Q: What does r²SCAN+rVV10 give for CaNiCN (P4/nmm)?
A: The cell volume per atom is 10.9 Å³/atom.

Q: What does DFT (r2SCAN) give for ordered Zr1.5Ti0.5B (Cm, No. 8)?
A: The cell volume per atom is 16.0 Å³/atom.

Q: What does r²SCAN+D3(BJ)-ATM give for the INZn2 (001) surface (Pnma, No. 62) (11.8 Å thick film)?
A: The surface energy γ is 0.89 J m⁻².

Q: What does hybrid DFT (HSE06) give for the CoNiPtSi3 (11-20) surface (R3m, No. 160) (7.4 Å thick film)?
A: The theoretical E_gap is 0.00 eV.

Q: What does DFT-PBEsol give for AgSb4Sn5 (I4/mmm, No. 139)?
A: The cell volume per atom is 27.2 Å³/atom.

Task: estimate the r²SCAN+rVV10 result for a neutral Si monovacancy (V_Si) in MnO7Si2Sr2 melilite (48 atoms per supercell, pure elements as reference) (remark: doubtful: it includes the strain energy of another functional's geometry).
Answer: energy of formation 9.98 eV

Q: What does r²SCAN+rVV10 give for F substituting for O (F_O) (3-fold site) in BiMgO6Rh2 (R3, No. 146) (1 out of 24)?
A: The energy of substitution is -0.84 eV.

Q: What does DFT (LDA) give for the Br2ClRb (010) surface (Cm, No. 8) (10.2 Å thick film) (remark: doubtful: it includes the strain energy of another functional's geometry)?
A: The surface energy γ is 0.13 J m⁻².